Calculated properties

Calculations on TiSiGe in Amm2, orthorhombic (biaxial ε_∥ = -1.5%, (010) plane) with HISS yield an electronic density of states near the Fermi level (within about 0.2 eV) of 0.163 states/eV per atom, an energy difference ΔE with respect to the unstrained lattice of 6.271 meV atom⁻¹ and a half-trace of the in-plane stress tensor (compression negative) of -4.650 GPa. With DFT (LDA), we obtain for Co5Ga4Al in P4/mmm (remark: doubtful: the average over energy may be far from the value at the Fermi level itself, and can even change the other way) an electronic density of states near the Fermi level (within about 0.2 eV) of 0.641 states/eV per atom. Calculations on CsPdO6Br in P312, trigonal (biaxial ε_∥ = +0.75%, (11-20) plane) with PET-OMat-S (machine-learned potential) yield a volume of 17 A^3/atom. With rev-vdW-DF2, we obtain for SnMo2Se4Te2 in P3m1, trigonal a volume of 24 A^3/atom. Calculations on C6H4BrNO in P2_1, monoclinic (pressurized to 2 GPa) with r²SCAN+D3(BJ) yield a lowest optical phonon frequency at Γ (imaginary shown as negative) of 55.39 cm-1. With AM05, we obtain for RbIF6 in R-3m a volume of 19 A^3/atom. Calculations on Mg4Sn3S7 in Imm2, orthorhombic with GW (G0W0@r²SCAN) yield a theoretical direct gap E_g,dir of 1.126 eV. With DFT (r2SCAN), we obtain for MnFe4Pt3Pd4 in Pmmm, orthorhombic (shear strain of +3% between the [100] and [010] directions) (remark: not the ground state) an electronic density of states near the Fermi level (within about 0.4 eV) of 0.649 states/eV per atom, a spin polarisation near the Fermi level of -50.01 % and a largest single-site spin moment (m_max) of 3.958 μ_B. With DFT-PBEsol, we obtain for PdNi5 in P-62m, hexagonal a single-crystal elastic constant C13 of 153.0 GPa, a single-crystal elastic constant C33 of 357.9 GPa, a single-crystal elastic constant C44 of 58.78 GPa, a largest single-site spin moment (m_max) of 0.703 μ_B, a ν_VRH of 0.348 and a longitudinal sound velocity v_l (polycrystalline) of 5.688 km/s. Calculations on SrZrIrAl in F-43m, cubic with hybrid DFT (HSE06) yield a theoretical direct gap E_g,dir of 1.590 eV and a reciprocal of the direction-averaged inverse hole effective mass of 0.347 m0. With vdW-DF2, we obtain for CdSnZn2O4 in P2/m, monoclinic (remark: doubtful: it includes the strain energy of another functional's geometry) a formation energy per atom of -1.2 eV per atom. Calculations on CoNi3SiGe in P-6m2, hexagonal with DFT-PBEsol yield an electronic density of states near the Fermi level (within about 0.2 eV) of 0.649 states/eV per atom. With DFT-PBEsol, we obtain for Mg2RuFeO6 in R3, rhombohedral (R3 ordered phase, 100% dissimilar pairs) (remark: doubtful) a largest single-site spin moment (m_max) of 3.438 μ_B. With DFT (LDA), we obtain for NiAs-type TiTe an electronic density of states near the Fermi level (within about 0.2 eV) of 0.754 states/eV per atom and a mean Fermi velocity ⟨v_F⟩ of 2.075 10⁵ m/s. With DFT-PBEsol, we obtain for Au8AgSi2 in C2/m, monoclinic an electronic density of states near the Fermi level (within about 0.4 eV) of 0.295 states/eV per atom. With rev-vdW-DF2, we obtain for SnGeO3 in P21/c an electron effective mass of 0.59 m0. With r²SCAN-L, we obtain for SrNi3O4 in Cmmm, orthorhombic (fixed SrCu3O4 cell) a magnetic moment per atom of 0.3 μB per atom. With DFT (LDA), we obtain for CsRbNaAs in P6_3mc, hexagonal (pressurized to 2 GPa) a theoretical energy gap of 0.3 eV. Calculations on Zr2CuAs2 in P6_3/mmc, hexagonal with PET-OMat-S (machine-learned potential) (remark: without LO-TO splitting) yield a highest phonon wavenumber at q = 0 (without LO–TO splitting) of 290 cm-1. With HSE12s+SOC, we obtain for GaSnBi2 in Fm-3m, cubic an electronic density of states near the Fermi level (within about 0.2 eV) of 0.459 states/eV per atom. Calculations on Au2InBi in P4/mmm, tetragonal with rMGGAC (remark: doubtful: the run may have ended in a false, metastable or unconverged electronic or spin state) yield an electronic density of states near the Fermi level (within about 0.2 eV) of 0.410 states/eV per atom and a mean Fermi velocity ⟨v_F⟩ of 10.21 10⁵ m/s. With EAM (force field), we obtain for TiPdPb in F-43m, cubic a longitudinal sound velocity v_l (polycrystalline) of 3.517 km/s, a speed of sound (shear waves, polycrystal) of 1.067 km/s and a Debye temperature derived from elastic moduli of 126.0 K. Calculations on FePtCu2 in I-4m2 with DFT-PBEsol yield a lattice parameter a of 3.693 Å, a lattice constant c of 7.299 Å, a ρ_calc of 12.61 g/cm³ and a mean distance to the closest neighbouring atom of 2.596 Å. With DFT (r2SCAN), we obtain for MoRh8 in I4/mmm, tetragonal a lattice parameter a of 8.104 Å, a lattice constant c of 3.816 Å, a ρ_calc of 12.18 g/cm³, a mean distance to the closest neighbouring atom of 2.664 Å, a minimum first-shell coordination distance d_min of Mo of 2.669 Å and a maximum first-shell Mo–neighbour separation r_max of 2.686 Å.